First-principles data

When SnGa$_{3}$Cu$_{4}$Sr$_{2}$ in P-4m2 is calculated with r²SCAN+SOC (remark: doubtful: it includes the strain energy of another functional's geometry), the E$_{f}$ is -0.3 eV/atom.
We ran optB88-vdW on Al$_{2}$Pd in Fm-3m (remark: doubtful) and found that its density of states N(E) averaged over approximately E$_{F}$ ± 0.4 eV is 0.345 states/eV per atom.
When a MgBa$_{2}$B$_{2}$S$_{6}$(100) slab in C2/m (5.0 Å thick layer) is calculated with hybrid DFT (HSE06), the conduction band minimum below the vacuum level is 1.7 eV.
We ran DFT (LDA) on MoHfN in P4/nmm (remark: doubtful: it includes the strain energy of another functional's geometry) and found that its E$_{f}$ is -1.5 eV/atom.
When the (11-20) surface of CaLaPTe in R3m (10.8 Å film) is calculated with DFT (r2SCAN), the IP is 4.0 eV.
When a Zr$_{3}$N$_{2}$(0001) slab in R-3c (10.4 Å thick layer) is calculated with DFT (PBEsol), the workfunction is 4.5 eV.
When the (100) surface of RuRh3 in I4/mmm (7.5 Å film) is calculated with DFT (PBEsol), the workfunction is 5.2 eV.
We ran DFT (PBEsol) on the (010) surface of TiTa2Mo in Immm (9.2 Å film) and found that its density of states N(E) averaged over approximately E$_{F}$ ± 0.2 eV is 1.113 states/eV per atom.
We ran rev-vdW-DF2 on Sn$_{7}$MgO$_{8}$ in Amm2 and found that its lattice constant a is 7.725 Å, its cell parameter along the b axis is 7.636 Å, its lattice constant c is 9.632 Å, its mass per unit volume is 5.747 g/cm^3, its mean nearest-neighbor separation is 2.162 Å and its average interlayer distance d is 4.816 Å.
When FeZn2 in I4/mmm is calculated with DFT (r2SCAN), the lattice constant a is 2.593 Å, the lattice constant c is 11.65 Å, the mass per unit volume is 7.905 g/cm^3, the mean nearest-neighbor separation is 2.593 Å and the shortest interatomic distance d$_{min}$ is 2.593 Å.
We ran DFT (r2SCAN) on Sn substituting for Ga (site 2 of 6) in a sheet of Ga6Te5Se (1 in 18) (remark: doubtful) and found that its energy of substitution is 1.2 eV.
We ran HISS on niobium-site cobalt in WC-type NbN in P-6m2 (site fraction 1/18) and found that its density of states N(E) averaged over approximately E$_{F}$ ± 0.4 eV is 0.045 states/eV per atom.
We ran DFT (PBEsol) on GaInCu$_{4}$TiSc in P4/mmm and found that its computed bandgap is 0.0 eV.
When AlTaSe3S in C2/m is calculated with rev-vdW-DF2 (remark: doubtful: the cell and its end members may not have kept one structure), the AlTaS$_{4}$–AlTaSe$_{4}$ mixing energy (P2/m endmembers as reference) is 0.312 meV per atom.
When a CdMgS$_{2}$(010) slab in Pna2$_{1}$ (12.2 Å thick layer) is calculated with hybrid DFT (HSE06), the computed bandgap is 3.5 eV.
We ran PET-MAD-S 1.6 (machine-learned potential) on SrGeF in R-3m and found that its modulus of rigidity (Hill average) is 36.54 GPa, its E$_{VRH}$ is 91.15 GPa, its C$_{11}$ is 110.1 GPa, its C$_{12}$ is 37.23 GPa, its C$_{13}$ is 35.61 GPa and its C$_{33}$ is 104.3 GPa.
We ran hybrid DFT (HSE06) on a neutral barium vacancy (9-fold site) in Cu$_{2}$Mg$_{2}$Ba$_{3}$Sb$_{4}$ in P-3m1 (relative to the pure elements, supercell of 44 atoms) (remark: doubtful: it includes the strain energy of another functional's geometry) and found that its E$_{f}$ is 4.5 eV.
We ran DFT (PBEsol) on an In$_{2}$Hf$_{6}$N(10-10) slab in P-3m1 (10.8 Å thick layer) and found that its workfunction is 4.1 eV.
When niobium-site magnesium in D022 Al$_{3}$Nb (site fraction 1/9) is calculated with DFT (PBEsol), the energy of substitution is 2.5 eV.
We ran BEEF-vdW on a Nb$_{3}$Ti$_{2}$N$_{5}$(110) slab in I4/mmm (4.3 Å thick layer) and found that its workfunction is 3.4 eV.
When InZnPd$_{4}$Sc$_{2}$ in R-3m is calculated with PET-OMAD-S (machine-learned potential) (remark: without LO-TO splitting), the maximum zone-center phonon frequency (no LO-TO splitting) is 225 cm^-1.
We ran DFT (PBEsol) on a neutral palladium-on-gallium antisite in Ga$_{2}$Pd$_{9}$Ta in P4/mmm (relative to the pure elements, supercell of 48 atoms) and found that its E$_{f}$ is 2.3 eV.
When UOS in P4/nmm is calculated with SCAN+rVV10 (remark: doubtful), the density of states N(E) averaged over approximately E$_{F}$ ± 0.4 eV is 1.705 states/eV per atom and the spin polarization around the Fermi energy is 97.68 %.
When a Ta$_{8}$Ti(100) slab in I4/mmm (14.7 Å thick layer) is calculated with DFT (PBEsol), the workfunction is 3.9 eV.